We ran CCSD(T)//ωB97X-D3(BJ) on the gas-phase dissociative ionization e⁻ + FeCp(CO) → Fe(CO) + Cp⁺ + 2 e⁻ (remark: not checked against measurements; some of this molecule's thresholds have a large triples correction; a ground state's spin is unsure) and found that its thermodynamic threshold (T = 0 K) is 12.80 eV.

We ran r2SCAN-D4//ωB97X-D3(BJ) on the gas-phase dissociative ionization e⁻ + AsMe2(tBu) → AsMe(tBu)⁺ + CH3 + 2 e⁻ (remark: not checked against measurements) and found that its thermodynamic threshold (T = 0 K) is 9.86 eV.

We ran CCSD(T)//ωB97X-D3(BJ) on the gas-phase dissociative electron attachment e⁻ + SiMe3(iBu) → SiMe2(iBu) + CH3⁻ (remark: not checked against measurements) and found that its thermodynamic threshold (T = 0 K) is 3.85 eV.

When the gas-phase dissociative electron attachment e⁻ + CrO2(OH)(OtBu) → CrO2(OtBu)⁻ + OH is calculated with B2GP-PLYP-D3(BJ)//ωB97X-D3(BJ) (remark: not checked against measurements; the double hybrid and the other functionals disagree), the thermodynamic threshold (T = 0 K) is 2.53 eV.

We ran B2GP-PLYP-D3(BJ)//ωB97X-D3(BJ) on the gas-phase ion-pair formation e⁻ + Sb(SiMe3)Cl2 → Sb(SiMe3)Cl⁺ (rearranged) + Cl⁻ + e⁻ (remark: not checked against measurements) and found that its thermodynamic threshold (T = 0 K) is 7.07 eV.

When the gas-phase dissociative electron attachment e⁻ + BMe2(tBu) → BMe(tBu) + CH3⁻ is calculated with B2GP-PLYP-D3(BJ)//ωB97X-D3(BJ) (remark: not checked against measurements), the thermodynamic threshold (T = 0 K) is 4.36 eV.

We ran ωB97M-V//ωB97X-D3(BJ) on the gas-phase dissociative ionization e⁻ + AsMe2(OSiMe3) → AsMe(OSiMe3)⁺ + CH3 + 2 e⁻ (remark: not checked against measurements) and found that its thermodynamic threshold (T = 0 K) is 9.78 eV.

We ran PBE0-D3(BJ)//ωB97X-D3(BJ) on the gas-phase dissociative electron attachment e⁻ + Hf(vinyl)(NMe2)3 → Hf(NMe2)3⁻ + C2H3 (remark: not checked against measurements) and found that its thermodynamic threshold (T = 0 K) is 3.66 eV.

When the gas-phase dissociative ionization e⁻ + V(NtBu)I3 → VI3⁺ + NtBu + 2 e⁻ is calculated with r2SCAN-D4//ωB97X-D3(BJ) (remark: not checked against measurements; the double hybrid and the other functionals disagree), the thermodynamic threshold (T = 0 K) is 12.35 eV.

When the gas-phase dissociative electron attachment e⁻ + GeCl2(OEt) → GeCl2 + OEt⁻ is calculated with CCSD(T)//ωB97X-D3(BJ) (remark: not checked against measurements), the thermodynamic threshold (T = 0 K) is 0.11 eV.

We ran PBE0-D3(BJ)//ωB97X-D3(BJ) on the gas-phase DEA channel yielding iPr⁻ and YCl₂ from Y(iPr)Cl₂ (remark: not checked against measurements) and found that its thermodynamic threshold (T = 0 K) is 2.90 eV.

We ran r2SCAN-D4//ωB97X-D3(BJ) on the gas-phase dissociative electron attachment e⁻ + PdH(hfac) → PdH⁻ + hfac (hfac: hexafluoroacetylacetonato) (remark: not checked against measurements) and found that its thermodynamic threshold (T = 0 K) is 1.76 eV.

When the gas-phase ion-pair formation e⁻ + PtCl2(CO)2 → PtCl2(CO)⁻ + CO⁺ + e⁻ is calculated with CCSD(T)//ωB97X-D3(BJ) (remark: not checked against measurements), the thermodynamic threshold (T = 0 K) is 12.59 eV.

When the gas-phase ion-pair formation e⁻ + Hf(SiH3)(NMe2)3 → Hf(NMe2)3⁺ + SiH3⁻ + e⁻ is calculated with PBE0-D3(BJ)//ωB97X-D3(BJ) (remark: not checked against measurements), the thermodynamic threshold (T = 0 K) is 6.99 eV.

When the gas-phase DEA reaction MoCl₅(NiPr₂) + e⁻ → MoCl₄(NiPr₂)⁻ + Cl is calculated with PBE0-D3(BJ)//ωB97X-D3(BJ) (remark: not checked against measurements), the thermodynamic threshold (T = 0 K) is -2.20 eV.

When the gas-phase ion-pair formation e⁻ + CrO2H(NMe2) → CrO2H⁻ + NMe2⁺ (rearranged) + e⁻ is calculated with CCSD(T)//ωB97X-D3(BJ) (remark: not checked against measurements; some of this molecule's thresholds have a large triples correction), the thermodynamic threshold (T = 0 K) is 6.63 eV.

We ran r2SCAN-D4//ωB97X-D3(BJ) on the gas-phase ion-pair formation e⁻ + Ge(OH)(iPr-amd) → Ge(iPr-amd)⁺ + OH⁻ + e⁻ (iPr-amd: N,N'-diisopropylacetamidinato) (remark: not checked against measurements) and found that its thermodynamic threshold (T = 0 K) is 8.09 eV.

When the gas-phase dissociative ionization e⁻ + Mo(vtms)(CO)5 → Mo(CO)5 + SiMe3(vinyl)⁺ + 2 e⁻ (vtms: vinyltrimethylsilane) is calculated with r2SCAN-D4//ωB97X-D3(BJ) (remark: not checked against measurements), the thermodynamic threshold (T = 0 K) is 10.01 eV.

When the gas-phase dissociative electron attachment e⁻ + Rh(iPr-amd)(C2H4) → Rh(C2H4) + iPr-amd⁻ (iPr-amd: N,N'-diisopropylacetamidinato) is calculated with r2SCAN-D4//ωB97X-D3(BJ) (remark: not checked against measurements), the thermodynamic threshold (T = 0 K) is 1.46 eV.

We ran r2SCAN-D4//ωB97X-D3(BJ) on the gas-phase dissociative electron attachment e⁻ + Y(NH2)(NEtMe)2 → Y(NH2)(NEtMe)⁻ + NEtMe (remark: not checked against measurements) and found that its thermodynamic threshold (T = 0 K) is 2.75 eV.

We ran PBE0-D3(BJ)//ωB97X-D3(BJ) on the gas-phase dissociative electron attachment e⁻ + MnCp(CO)(PH3) → MnCp(PH3)⁻ (as loosely held pieces) + CO (remark: not checked against measurements; a ground state's spin is unsure) and found that its thermodynamic threshold (T = 0 K) is 0.68 eV.

We ran ωB97M-V//ωB97X-D3(BJ) on the gas-phase dissociative electron attachment e⁻ + Sc(NH2)(NEtMe)2 → Sc(NH2)(NEtMe) + NEtMe⁻ (remark: not checked against measurements) and found that its thermodynamic threshold (T = 0 K) is 3.16 eV.

We ran PBE0-D3(BJ)//ωB97X-D3(BJ) on the gas-phase dissociative ionization e⁻ + WOCl4(py) → WCl4(py)⁺ + O + 2 e⁻ (py: pyridine) (remark: not checked against measurements) and found that its thermodynamic threshold (T = 0 K) is 12.86 eV.

When the reaction TaCl₄(NH₂)(g) + e⁻ → TaCl₄⁺(g) + NH₂⁻(g) + e⁻ is calculated with CCSD(T)//ωB97X-D3(BJ) (remark: not checked against measurements), the thermodynamic threshold (T = 0 K) is 10.08 eV.

When the gas-phase dissociative ionization e⁻ + La(SiMe3)Cl2 → La(SiMe3)Cl + Cl⁺ + 2 e⁻ is calculated with r2SCAN-D4//ωB97X-D3(BJ) (remark: not checked against measurements), the thermodynamic threshold (T = 0 K) is 18.47 eV.

We ran ωB97M-V//ωB97X-D3(BJ) on the gas-phase dissociative ionization e⁻ + Co(CO)(NO)(PMe3) → Co(CO)(PMe3)⁺ + NO + 2 e⁻ (remark: not checked against measurements; spin-contaminated) and found that its thermodynamic threshold (T = 0 K) is 7.13 eV.

When the gas-phase dissociative ionization e⁻ + Co(CO)2(NO)(PMe3) → Co(CO)2(PMe3)⁺ + NO + 2 e⁻ is calculated with r2SCAN-D4//ωB97X-D3(BJ) (remark: not checked against measurements), the thermodynamic threshold (T = 0 K) is 9.33 eV.

We ran r2SCAN-D4//ωB97X-D3(BJ) on the gas-phase dissociative ionization e⁻ + Ge(OH)(iPr-amd) → Ge(iPr-amd)⁺ + OH + 2 e⁻ (iPr-amd: N,N'-diisopropylacetamidinato) (remark: not checked against measurements) and found that its thermodynamic threshold (T = 0 K) is 9.70 eV.

When the gas-phase ion-pair formation e⁻ + Sc(NH2)(NEtMe)2 → Sc(NEtMe)2⁺ (rearranged) + NH2⁻ + e⁻ is calculated with B2GP-PLYP-D3(BJ)//ωB97X-D3(BJ) (remark: not checked against measurements), the thermodynamic threshold (T = 0 K) is 8.47 eV.

We ran CCSD(T)//ωB97X-D3(BJ) on the gas-phase dissociative ionization e⁻ + SbCl3(PMe3) → SbCl2(PMe3)⁺ + Cl + 2 e⁻ (remark: not checked against measurements) and found that its thermodynamic threshold (T = 0 K) is 9.10 eV.

We ran ωB97M-V//ωB97X-D3(BJ) on the gas-phase ion-pair formation e⁻ + Sn(MeCp)2 → Sn(MeCp)⁺ + MeCp⁻ + e⁻ (remark: not checked against measurements) and found that its thermodynamic threshold (T = 0 K) is 6.04 eV.

When the gas-phase dissociative ionization e⁻ + Pt(MeCp)Me2(NH2) → PtMe2(NH2) + MeCp⁺ + 2 e⁻ is calculated with B2GP-PLYP-D3(BJ)//ωB97X-D3(BJ) (remark: not checked against measurements; a ground state's spin is unsure), the thermodynamic threshold (T = 0 K) is 10.69 eV.